First-principles data

We ran ωB97M-V//ωB97X-D3(BJ) on the gas-phase dissociation Sn(nBu)Cl3⁻ → SnCl3⁻ + nBu (remark: not checked against measurements) and found that its fragmentation energy at 0 K is 0.50 eV.

We ran ωB97M-V//ωB97X-D3(BJ) on the gas-phase dissociation TiCpBr⁻ → TiBr⁻ + Cp (remark: not checked against measurements; a ground state's spin is unsure) and found that its fragmentation energy at 0 K is 3.93 eV.

When the gas-phase dissociation SiH2(PH3)⁻ → SiH2⁻ + PH3 is calculated with ωB97M-V//ωB97X-D3(BJ) (remark: not checked against measurements), the fragmentation energy at 0 K is 0.00 eV.

We ran ωB97M-V//ωB97X-D3(BJ) on the gas-phase dissociation n-C3F7OCH3⁺ (in loosely held pieces) → C2F5⁺ + CH3OCF2 (parent molecule: heptafluoropropyl methyl ether) (remark: not checked against measurements) and found that its fragmentation energy at 0 K is 2.15 eV.

We ran ωB97M-V//ωB97X-D3(BJ) on the gas-phase dissociation InCl(NMe2)2⁻ → InCl(NMe2) + NMe2⁻ (remark: not checked against measurements) and found that its fragmentation energy at 0 K is 3.01 eV.

We ran ωB97M-V//ωB97X-D3(BJ) on the gas-phase dissociation ScCl2(SMe)⁻ → ScCl(SMe)⁻ + Cl (remark: not checked against measurements) and found that its fragmentation energy at 0 K is 5.64 eV.

We ran ωB97M-V//ωB97X-D3(BJ) on loss of neutral CO from MnI(CO)4⁻ to form MnI(CO)3⁻ in the gas phase (remark: not checked against measurements; the double hybrid and the other functionals disagree) and found that its fragmentation energy at 0 K is 1.29 eV.

We ran ωB97M-V//ωB97X-D3(BJ) on the gas-phase dissociation ReO(OH)⁺ → Re(OH) + O⁺ (remark: not checked against measurements) and found that its fragmentation energy at 0 K is 11.77 eV.

When the gas-phase dissociation Nb(SH)4⁺ → Nb(SH)3 + SH⁺ is calculated with ωB97M-V//ωB97X-D3(BJ) (remark: not checked against measurements), the fragmentation energy at 0 K is 6.35 eV.

When removal of one neutral chlorine atom from SnCl2I⁺ in vacuum to leave SnClI⁺ is calculated with ωB97M-V//ωB97X-D3(BJ) (remark: not checked against measurements), the fragmentation energy at 0 K is 2.88 eV.

When GaOI⁺ → I⁺ + GaO in the gas phase is calculated with ωB97M-V//ωB97X-D3(BJ) (remark: not checked against measurements), the fragmentation energy at 0 K is 3.17 eV.

When the gas-phase dissociation SiH(NEt2)2⁺ → Si(NEt2)2⁺ + H is calculated with ωB97M-V//ωB97X-D3(BJ) (remark: not checked against measurements), the fragmentation energy at 0 K is 3.87 eV.